First-principles data

Ba₂CdSe₃ (Pnma) was studied in r2SCAN+rVV10, where its magnetic moment per atom equals 0.00 μB/atom. TlSe-type InS₂Tl (I4/mcm) was studied in r2SCAN meta-GGA, where its magnetic moment per atom equals 0.00 μB/atom. AgCuZnSnTe4 (I-4) was studied in r2SCAN+rVV10, where its magnetic moment per atom equals 0.00 μB/atom. Within r2SCANh, CaTa4O11 (P6322) is found to have a magnetic moment per atom of 0.00 μB/atom. P₁₁Tl₃ (Cm) was studied in r2SCAN meta-GGA, where its magnetic moment per atom equals 0.00 μB/atom. Ag₆MgS₄ (P4₂/nmc) was studied in r2SCAN+rVV10, where its magnetic moment per atom equals 0.00 μB/atom. Within r2SCAN+rVV10, Sr2GeN2 (Cmce) is found to have a magnetic moment per atom of 0.00 μB/atom. Within r2SCAN meta-GGA, BCuNi₂ (Pnma) is found to have a magnetic moment per atom of 0.00 μB/atom. Within r2SCAN meta-GGA, Al₄Sr (I4/mmm) is found to have a magnetic moment per atom of 0.00 μB/atom. Ba2MgCd6 (P-3m1) was studied in r2SCAN meta-GGA, where its magnetic moment per atom equals 0.00 μB/atom. Within r2SCAN meta-GGA, LuO₄Y (Cm) is found to have a magnetic moment per atom of 0.00 μB/atom. Within r2SCAN+rVV10, InSb3Se6 (P21/m) is found to have a magnetic moment per atom of 0.00 μB/atom. AlLa₅O₁₃Si₂ (Pm) was studied in r2SCAN meta-GGA, where its magnetic moment per atom equals 0.00 μB/atom. Within r2SCAN meta-GGA, AlCuMg₂Se₄ (I4̄) is found to have a magnetic moment per atom of 0.00 μB/atom. AsSb₂Se₂ (C2/m) was studied in r2SCAN+D4, where its magnetic moment per atom equals 0.00 μB/atom. BrPSr₂ (R3̄m) was studied in r2SCAN+rVV10, where its magnetic moment per atom equals 0.00 μB/atom. Within r2SCAN meta-GGA, LaLuS₃ (Pnma) is found to have a magnetic moment per atom of 0.00 μB/atom. Ag2AlBSe4 (I-4) was studied in HSE06 hybrid DFT, where its magnetic moment per atom equals 0.00 μB/atom. Within HSE06+D3, AlTe (R3̄m) is found to have a magnetic moment per atom of 0.00 μB/atom. Ga₃Nb₅ (I4/mcm) was studied in revTPSS, where its magnetic moment per atom equals 0.00 μB/atom. InSe₄Zr₂ (P2/m) was studied in r2SCAN meta-GGA, where its magnetic moment per atom equals 0.00 μB/atom. LaDyIn2O6 (Pmn21) was studied in r2SCAN+rVV10 (remark: 4f moments left out), where its magnetic moment per atom equals 0.00 μB/atom. Within r2SCAN+rVV10, AlCuS₄Sn (Imma) is found to have a magnetic moment per atom of 0.00 μB/atom. Ca5Ga2As6 (Pbam) was studied in r2SCAN+rVV10, where its magnetic moment per atom equals 0.00 μB/atom. Pt₃Se₂ (R32) was studied in r2SCAN meta-GGA, where its magnetic moment per atom equals 0.00 μB/atom. rhombohedral BiAlO3 (R3c) was studied in HSE06 hybrid DFT, where its magnetic moment per atom equals 0.00 μB/atom. B₆O₁₃Zn₄ (I4̄3m) was studied in r2SCAN+rVV10, where its magnetic moment per atom equals 0.00 μB/atom. Within r2SCAN+rVV10, CTaV (P2/m) is found to have a magnetic moment per atom of 0.00 μB/atom. InNaS₂ (R3̄m) was studied in r2SCAN+rVV10, where its magnetic moment per atom equals 0.00 μB/atom. LaGeS3 (P21/c) was studied in r2SCANh, where its magnetic moment per atom equals 0.00 μB/atom. HgPm₆Se₄ (Cmcm) was studied in r2SCAN+rVV10 (remark: 4f moments left out; the magnetic order is undecided), where its magnetic moment per atom equals 0.07 μB/atom. Nd₅Se₄Zn (I4/m) was studied in r2SCAN+rVV10 (remark: 4f moments left out), where its magnetic moment per atom equals 0.00 μB/atom.